{"formula": "clean Rh(111) single-crystal surface", "case": "ordered monolayer of the phosphonic acid C4H11O3P (R-PO(OH)2 → RPO3* + H2, R = butyl), 4.02 molecules per nm², 1 per cell", "xc": "rev-vdW-DF2", "no. of gauche bonds in tails [per cell]": 0, "mean molecule–substrate bond count [per molecule]": 3, "bond length ⟨r(O_mol–Rh_surf)⟩ [Å]": 2.03}
{"formula": "bare α-Al2O3(0001)", "case": "ordered monolayer of the thiol C18H38S (R-SH → RS* + H*, R = octadecyl, H* on a surface anion), 5.11 molecules per nm², 1 per cell", "xc": "rev-vdW-DF2", "no. of gauche bonds in tails [per cell]": 0, "mean molecule–substrate bond count [per molecule]": 1, "adsorbate–surface S–Al bond length [Å]": 2.21}